trigonal AlAsIn2P2 [P3m1] by r²SCAN+D4 → effective mass of electrons 0.10 m0
orthorhombic Ge2O8SiSn [Cmm2], +2% biaxial (001) strain at constant perpendicular cell length by PBE → effective mass of electrons 0.21 m0
tetragonal KLiN2Sn [P-4m2], (100) biaxial strain, ε = +0.5% by PBEsol → effective mass of electrons 0.19 m0
orthorhombic GeO6Si2 [C222], +2.25% biaxial (001) strain at constant perpendicular cell length by PBEsol → effective mass of electrons 0.53 m0
Al2SeS [R3m], at 4.5 GPa by r²SCAN+rVV10 → effective mass of electrons 0.42 m0
monoclinic O7Sb2Sn2 [P21/c] by mBJ (remark: doubtful) → effective mass of electrons 1.78 m0
rhombohedral In3O6Sc [R3] by PBEsol → effective mass of electrons 0.27 m0
NaMn2InTe4 [I-42m] by PBEsol → effective mass of electrons 0.92 m0
Zn3SeTe2 [P3m1] by PBE+D3(BJ) → effective mass of electrons 0.09 m0
tetragonal O6PbSrZr2 [P4/mmm] by PBEsol (remark: doubtful) → effective mass of electrons 0.82 m0
orthorhombic AlGaN4Sc2 [Pmm2] by PBEsol → effective mass of electrons 0.80 m0
trigonal GaGe2S5Sb [P3m1] by rev-vdW-DF2 (remark: doubtful: the gap is so narrow that the bands may be inverted) → effective mass of electrons 0.27 m0